Task: estimate the DFT-r2SCAN result for cubic Sr3Ba (Fm-3m, no. 225).
Answer: density of states within about 0.4 eV of the Fermi energy 1.409 states/eV per atom

Task: estimate the DFT-PBE result for hexagonal TiSrTe3 (P63/mmc, no. 194).
Answer: density of states within about 0.4 eV of the Fermi energy 0.516 states/eV per atom

Q: What does DFT-PBEsol give for Bi incorporated on the Se sublattice (BiSe) in a sheet of NbHfSeSTe2 (on 1 of 6 sublattice sites)?
A: The density of states within about 0.4 eV of the Fermi energy is 0.477 states/eV per atom.

Q: What does DFT-PBEsol give for Hf4Ti3N7 (R-3m)?
A: The density of states within about 0.4 eV of the Fermi energy is 0.345 states/eV per atom.

Task: estimate the optB86b-vdW result for Sb incorporated on the Rh sublattice (SbRh) in rutile RhO2 (on 1 of 8 sublattice sites).
Answer: density of states within about 0.4 eV of the Fermi energy 0.503 states/eV per atom

Task: estimate the revPBE result for orthorhombic VZrP (Pnma, no. 62).
Answer: density of states within about 0.4 eV of the Fermi energy 0.497 states/eV per atom

Q: What does DFT-PBE give for hexagonal MoNbN2 (P63/mmc, no. 194)?
A: The density of states within about 0.4 eV of the Fermi energy is 0.303 states/eV per atom.

Task: estimate the DFT-PBE result for a neutral La vacancy in LaSb2 (Cmce) (24-atom cell) (remark: doubtful).
Answer: density of states within about 0.4 eV of the Fermi energy 0.497 states/eV per atom

Task: estimate the DFT-PBE result for Fe substituting for Co (site 1 of 4) in CoPd (P3m1) (25% Fe).
Answer: density of states within about 0.4 eV of the Fermi energy 0.942 states/eV per atom, spin polarization ratio near the Fermi energy -61.16 %, net spin magnetization integrated over the cell 9.544 μ_B and highest spin magnetic moment among all atomic sites 2.883 μ_B

Task: estimate the rVV10 result for Nb incorporated on the Mo sublattice (NbMo) in trigonal MoTaSe3Te (P3m1, no. 156) (on 1 of 4 sublattice sites) (remark: doubtful).
Answer: density of states within about 0.4 eV of the Fermi energy 0.568 states/eV per atom

Task: estimate the DFT-r2SCAN result for monoclinic Sn4Cu3Au4Pd (C2/m, no. 12).
Answer: density of states within about 0.4 eV of the Fermi energy 0.329 states/eV per atom

Task: estimate the DFT-r2SCAN result for Sb incorporated on the Ge sublattice (SbGe) (7-fold site) in orthorhombic NiPt5Ge3Si (Amm2, no. 38) (on 1 of 9 sublattice sites).
Answer: density of states within about 0.4 eV of the Fermi energy 0.375 states/eV per atom

Q: What does DFT (LDA) give for the neutral Ge vacancy (VGe) (site 3 of 3) in monoclinic Sn4SiGe3 (Pm, no. 6) (32 atoms per supercell)?
A: The density of states within about 0.4 eV of the Fermi energy is 0.263 states/eV per atom.

Task: estimate the DFT-PBEsol result for Nb incorporated on the Ta sublattice (NbTa) in orthorhombic Al3Ta (Cmmm, no. 65) (on 1 of 9 sublattice sites).
Answer: density of states within about 0.4 eV of the Fermi energy 0.488 states/eV per atom

Task: estimate the DFT-PBE result for In incorporated on the Cu sublattice (InCu) in tetragonal CuLaBaBO5 (P4bm, no. 100) (on 1 of 4 sublattice sites).
Answer: density of states within about 0.4 eV of the Fermi energy 0.046 states/eV per atom

Task: estimate the vdW-DF-cx result for Ta incorporated on the Sn sublattice (TaSn) in trigonal ReSnS3Se (P3m1, no. 156) (on 1 of 4 sublattice sites).
Answer: density of states within about 0.4 eV of the Fermi energy 0.466 states/eV per atom

Q: What does PBE+D3(BJ) give for In incorporated on the Sn sublattice (InSn) in trigonal Sn2NbS6 (P-3m1, no. 164) (with 12.5% indium)?
A: The density of states within about 0.4 eV of the Fermi energy is 0.333 states/eV per atom.

Task: estimate the DFT-PBEsol result for Ga incorporated on the Si sublattice (GaSi) (next to 3 Mo, 5 Si, 1 Ta and 1 Ti) in orthorhombic Mo2TaTiSi8 (C222, no. 21) (with 12.5% gallium).
Answer: density of states within about 0.4 eV of the Fermi energy 0.391 states/eV per atom

Task: estimate the DFT-r2SCAN result for Sn incorporated on the Al sublattice (SnAl) (next to 1 Cu and 6 Pt) in rhombohedral Al4CuPt3 (R3, no. 146) (with 6.25% tin).
Answer: density of states within about 0.4 eV of the Fermi energy 0.234 states/eV per atom

Task: estimate the SCAN result for N incorporated on the O sublattice (N_{O}) (1-fold site) in tetragonal MoVO5 (P4/n, no. 85) (with 10% nitrogen).
Answer: density of states within about 0.4 eV of the Fermi energy 0.037 states/eV per atom, spin polarization ratio near the Fermi energy 49.95 %, net spin magnetization integrated over the cell 1 μ_B and highest spin magnetic moment among all atomic sites 0.889 μ_B

Task: estimate the DFT-PBEsol result for cubic Fe2MnO4 (Fd-3m, no. 227) (remark: doubtful).
Answer: density of states within about 0.4 eV of the Fermi energy 0.746 states/eV per atom and spin polarization ratio near the Fermi energy -70.04 %

Q: What does DFT-PBEsol give for trigonal WTaC (P3m1, no. 156)?
A: The density of states within about 0.4 eV of the Fermi energy is 0.349 states/eV per atom.

Task: estimate the GFN1-xTB (tight binding) result for TaNbW2S8 (Pmm2).
Answer: density of states within about 0.4 eV of the Fermi energy 0.512 states/eV per atom

Q: What does DFT-PBE give for rhombohedral Ti2CN (R-3m, no. 166)?
A: The density of states within about 0.4 eV of the Fermi energy is 0.319 states/eV per atom.